Calculated properties

At the r2SCAN+rVV10 level, NiAgZnBi2 (P1) shows an energy of formation of 0.0 eV per atom. At the r2SCAN+rVV10 level, Cu2ZnSnO4 (C2/m) shows a density of 6.34 g/cm³, an energy above competing phases of 52 meV/atom and a cohesive energy of 4.40 eV/atom. At the DFT-r2SCAN level, YZrNi2Si2 (P-6m2) shows a density of 5.93 g/cm³, an energy above competing phases of 16 meV/atom, a cohesive energy of 5.61 eV/atom and a states at Fermi level of 0.45 per eV per atom. According to r2SCAN+rVV10, triclinic BiFeInTe₄ (P1̄) has a calculated least direct gap of 0.16 eV.